compound & symmetry & case & functional & remark & result \\
\hline
a-In–Ga–Zn–O with cation ratio In:Ga:Zn = 1:2:1 & - & O atom (bonded to 3 In and 1 Ga; 3.57 Å from the defect) at an O vacancy holding one H (charge -1; as H on metal; the missing O was bonded to 1 In and 2 Zn; nearest metals Zn at 1.7 Å, Zn at 1.9 Å, In at 2.3 Å, Ga at 3.3 Å and Ga at 3.7 Å) & r²SCAN & not checked against measurements; a learned potential made the glass; metals trap two of the electrons, and in HSE06 such forms are almost never as stable as charge +1; without the cell's charged background, about 0.2 eV higher per unit of positive charge; with the core hole its sign may differ & initial-state O 1s core-level shift (CLS) from the mean O binding energy in the defect-free film 0.42 eV; ΔE$_B$(O 1s, initial state) with respect to the same site in the defect-free cell 0.22 eV \\
a-InGaZnO$_4$ terminated by OH at an areal density of 6.9 nm⁻² & - & band of the Ga-O stretch of OH bonded to Ga (one mode per cell) at the reacting site before the step O-AlCl2* + H2O → O-AlCl(OH)* + HCl (earlier: AlCl3 monomer binds at O-H and loses Cl as HCl), A$_{cell}$ = 1.2 nm² & rev-vdW-DF2 & such values missed their lab check in r2SCAN+rVV10; one small patch, and a learned potential made the glass & ν̃_harm 596 cm-1 \\
hexagonal tungsten monocarbide & P$\bar{6}$m2 & He bound to the C vacancy & r2SCAN+rVV10 on rescaled r2SCAN geometries & not checked against measurements & log10 of the vacancy concentration per host atom required to trap 50% of the He at 100 °C -20.6; log10 of the vacancy concentration per host atom required to trap 50% of the He at 400 °C -12.0; log10 of the vacancy concentration per host atom required to trap 50% of the He at 800 °C -8.1 \\
polar orthorhombic (Pca21) Hf$_{0.5}$Zr$_{0.5}$O$_2$ & - & (101) layer under equibiaxial strain of -2%, one Hf$_{16}$Zr$_{16}$O$_{64}$ special quasi-random cell, domain-wall-free switching through Pbcm with oxygen displaced across the cation layers & r2SCAN+rVV10 & this method missed its lab check; real films switch at far lower fields & forward intrinsic coercive field (maximum-slope estimate from the switching path) 13.8 MV/cm; intrinsic coercive field from the maximum slope of the switching path, backward 13.9 MV/cm \\
fluorinated monoclinic HfO$_2$(001) surface with 7.6 bridging F atoms per nm² & - & C atom (bonded to H and 2 C; one of 5 alike) of intact adsorbed aniline, surface coverage 0.95 nm⁻² & HSE06 ΔSCF on r2SCAN+rVV10 geometries & its lab check passed, but had no case like this; one of several forms of this termination; the surface is metastable, as it has a lower form & BE(C 1s) relative to E$_{vac}$ of the surface prior to adsorption (single-line experimental calibration) 290.22 eV \\
clean Ru(0001) surface & - & band of the symmetric Ru-C stretch of CH3 bonded to three Ru (2 modes per cell) at the reacting site before the step AlMe2* → AlMe* + Me* (earlier: AlMe3 monomer dissociates at its bond to Me), A$_{cell}$ = 1.0 nm² & r2SCAN+rVV10 & one Me had left the Al atom beforehand, which the equation doesn't show; other bonds also changed, which the equation doesn't show & average bond length for the stretching mode 2.288 angstrom; Cartesian spring constant between the bonded atoms along the internuclear axis 2.4 eV/Å² \\
elementary step WOCl$_4$* → WCl$_4$* + O* on the Si termination of tetragonal WSi$_2$(112) at 18.5 nm⁻² W precoverage & - & lateral cell area: 1.24 nm² & harmonic transition-state theory on r2SCAN+rVV10//rev-vdW-DF2 & the same calculation in rev-vdW-DF2 missed its lab check on clean surfaces' barriers; the barrier may be far too high, as the path may not begin at the reactant's lowest pose; the saddle has no imaginary mode on a rigid slab; the layer is metastable; may be too fast, as any rise to the separated fragments isn't counted; further bonds break past the saddle & log10 γ at 300 °C, γ = reaction probability per gas-surface collision 0.0 \\
bond cleavage in HCOOH* to yield COOH* and H* on Mo(321) with an acetylacetonate adlayer of 1.8 ligands nm⁻² & - & 1.67 nm² cell, acac: acetylacetonate & optB88-vdW//rev-vdW-DF2 & not checked against measurements; the layer has a lower arrangement that the search missed & energy of reaction with all species adsorbed separately -0.63 eV \\
amorphous Ga-Zn oxide (Ga:Zn = 1:2) & - & O atom (bonded to 1 Ga and 2 Zn; 3.82 Å from the defect) at an O vacancy (charge +2; the missing O was bonded to 1 Ga and 3 Zn; nearest metals Zn at 2.3 Å, Zn at 2.4 Å, Zn at 2.7 Å, Ga at 3.0 Å and Ga at 3.5 Å) & LAK on r2SCAN geometries & such values missed their lab check; a learned potential made the glass & ¹⁷O QCC (C_Q) 5.14 MHz \\
encounter complex in the gas-phase protolytic reaction of RuF5 with CH3CH2OH yielding Ru(CH3CH2O)F4 and HF & - & S = 3/2 & ωB97M-V//ωB97X-D3(BJ) & not checked against measurements & enthalpy relative to the separated reactants at 298 K -169.0 kJ/mol \\
ordered Hf$_{0.5}$Zr$_{0.5}$O$_2$ & P2$_1$ & K atom occupying a Hf lattice site (K$_{Hf}$), ordered phase of the alloy & r²SCAN & - & number of unpaired electrons (q = +2) 1; number of unpaired electrons (q = +1) 0.0; number of unpaired electrons (q = -1) 0.0; number of unpaired electrons (q = -2) 1; number of unpaired electrons (q = -3) 0.0; K local moment for q = +2 (PAW sphere) 0.01 Bohr magnetons \\
amorphous GeSe2 & - & one HCl molecule, at one cell's lowest site, centred 3.3 Å from the nearest atom of the undisturbed glass, closest contact H to Se 2.26 Å & r2SCAN on r2SCAN+rVV10 geometries & not checked against measurements; a learned potential made the glass & solution energy (relative to the free gas, negative if bound) -0.22 eV \\